RPBE ΔSCF on r2SCAN+rVV10 geometries gives an F atom (bonded to C; one of 3 alike) of intact adsorbed CF3COOH on bare Cu(111) (coverage 1.14 per nm²) (remark: not checked against measurements; the hole is probably overscreened in this small cell; a charge-transfer final state, so the main line may lie higher) a core-level F 1s binding-energy shift (relative to F bonded to C in gaseous CF3COOH, after adding the adsorbate-free surface's work function) of -1.48 eV.
r2SCAN ΔSCF on r2SCAN+rVV10 geometries gives a Hf atom (in C10H11HfO; bonded to O and 10 C, and to O of the surface) of the adsorbed product of the step O-Hf(C5H5)2Cl* + H2O → O-Hf(C5H5)2(OH)* + HCl (earlier: HfCp2Cl2 binds at O-H and loses Cl as HCl) on α-cristobalite SiO2(101) surface with 4.9 single silanol groups per nm² (adsorbate coverage of 0.61 per nm²) (remark: not checked against measurements; the product may have lower forms; less sure for a transition metal in a compound) a core-level Hf 4f7/2 binding-energy shift (relative to Hf bonded to 2 Cl and 10 C in gaseous HfCp2Cl2) of -0.24 eV, an initial-state part of the Hf 4f7/2 shift (relative to Hf bonded to 2 Cl and 10 C in gaseous HfCp2Cl2) of 0.14 eV and a final-state (screening) part of the Hf 4f7/2 shift (relative to Hf bonded to 2 Cl and 10 C in gaseous HfCp2Cl2) of -0.38 eV.
r2SCAN+rVV10 gives the band of the bend of H bonded to Ge and Si (the higher in wavenumber of 2 such; one mode per cell) at the reacting site after the step Cl* + H* → HCl(g) (with both atoms from the first of two neighbouring top atoms that aren't dimerised (SiH-Cl and GeH-H); each site atom also has an outer H) on otherwise H-covered Si(001)-2×1 (2.4 nm² cell) (remark: the product may have lower forms) a share of the named motion in the band of 75 %.
RPBE ΔSCF on r2SCAN+rVV10 geometries predicts that a C atom (in C12H29N3Ta; bonded to N and 3 C) of reacted Ta(NtBu)(NEt2)3 (split into C12H29N3Ta (on Si and Ti) and C4H10N (on Si and Ti)) on bare (001) surface of C54-TiSi2 (adsorbate coverage of 0.64 per nm²) (remark: not checked against measurements; the thin slab distorts; the surface is metastable, as it has a lower form; other products may be lower) has a core-level C 1s binding-energy shift (relative to C bonded to N and 3 C in gaseous Ta(NtBu)(NEt2)3, after adding the adsorbate-free surface's work function) of -0.82 eV.
DFT-PBEsol gives B_{Si} in orthorhombic nickel monosilicide in Pnma (remark: not checked against measurements) a relaxation volume of -6.2 Å³, a slope of the formation energy with tensile biaxial strain in the (001) plane of 131 meV/% and a slope of the formation energy with tensile strain under uniaxial stress along [100] of 1 meV/%.
r2SCAN+rVV10 predicts that the reaction H* + H* → H2(g) (recombinative desorption) at the two atoms of one dimer (Si-H and Ge-H) on H-covered pseudomorphic Si0.75Ge0.25(001)-2×1 with the in-plane lattice of Si, film strain −1.0% (2.36 nm² simulation cell) (remark: not checked against measurements; one random arrangement of the alloy; other bonds change too; the surface rearranged as it relaxed) has a reaction energy (to the separated products) of 1.80 eV, a reaction energy (to the adsorbed products, before desorption) of 1.75 eV and a desorption energy of the gaseous product of 0.05 eV.
ωB97M-V//PBE0-D3(BJ) predicts that the gas-phase reaction Mo(NtBu)2(OtBu)2 → Mo(NtBu)2(OtBu) + OtBu (remark: not checked against measurements) has a bond dissociation enthalpy at 298 K of 386.7 kJ/mol, a Gibbs energy of reaction at 298 K and 1 bar of 318 kJ/mol, a Gibbs energy of reaction at 500 K and 1 bar of 269 kJ/mol and a Gibbs energy of reaction at 700 K and 1 bar of 220 kJ/mol.
PBE0-D3(BJ)/SMD//B3LYP-D4 gives the aqueous Si(OSiH3)F2-OSiH3 + HF + H3O⁺ reaction (Si–O cleavage, SiO2 cluster model) (associative route in 1 M pre-associated etchant with 3 extra explicit solvent waters) (remark: this method missed its lab check) a Gibbs energy of the reactant complex relative to the separated reactants (25 °C) of 35.4 kJ/mol, a Gibbs energy of the first transition state relative to the separated reactants (Si-F forms and H transfer, 25 °C) of 55.6 kJ/mol, a Gibbs energy of the first intermediate relative to the separated reactants (adduct, 25 °C) of 48.6 kJ/mol, a Gibbs energy of the second transition state relative to the separated reactants (H transfer, 25 °C) of 48.2 kJ/mol, a Gibbs energy of the second intermediate relative to the separated reactants (adduct, 25 °C) of 48.8 kJ/mol and a Gibbs energy of the third transition state relative to the separated reactants (Si-O breaks, 25 °C) of 54.1 kJ/mol.
HSE06 ΔSCF on r2SCAN+rVV10 geometries predicts that a C atom (in C3H9Si; bonded to 3 H and Si; one of 3 alike) of the adsorbed product of the step O-H* + SiMe3(NMe2) → O-SiMe3* + HNMe2 on GaAs(110) fully covered with Ga-OH and As-H groups (one OH per top Ga, one H per top As) (adsorbate coverage of 0.74 per nm²) (remark: its lab check passed, but had no case like this; the surface is metastable, as it has a lower form; the product may have lower forms) has a core-level C 1s binding energy (from the vacuum level of the adsorbate-free surface, calibrated to one measured line) of 288.63 eV.
CCSD(T)//ωB97X-D3(BJ) predicts that electron ionization of gaseous MoO(OH) with neutral loss of MoO to leave OH⁺ and 2 free electrons (remark: not checked against measurements; some of this molecule's thresholds have a large triples correction) has a thermochemical threshold energy at 0 K of 17.95 eV.
HSE06 (relaxed in HSE06) + transition-state theory with r2SCAN prefactors gives missing oxygen atom in amorphous In-Ga-Zn oxide with In, Ga and Zn in the atomic ratio 3:1:2 (168-atom supercell, sample 4) (remark: a learned potential made the glass; not checked against measurements; corrected for the glass's own relaxation) a log10 of the defect's diffusivity in cm²/s (at 100 °C, Fermi level at the conduction band minimum, with trapping at charge 0) of -24.1, a log10 of the defect's diffusivity in cm²/s (at 200 °C, Fermi level at the conduction band minimum, with trapping at charge 0) of -19.1, a log10 of the defect's diffusivity in cm²/s (at 300 °C, Fermi level at the conduction band minimum, with trapping at charge 0) of -15.8 and a log10 of the defect's diffusivity in cm²/s (at 400 °C, Fermi level at the conduction band minimum, with trapping at charge 0) of -13.6.
binary-encounter-Bethe (BEB) theory on Hartree-Fock orbitals with an ωB97M-V threshold gives gaseous CrOF3 (name: trifluorooxochromium) (remark: not checked against measurements; its ionization threshold is unsure; Hartree-Fock's electronic state may differ from DFT's) a total electron-impact ionization cross section at 200 eV of 6.09 Å², a total electron-impact ionization cross section at 500 eV of 4.19 Å² and a total electron-impact ionization cross section at 1000 eV of 2.71 Å².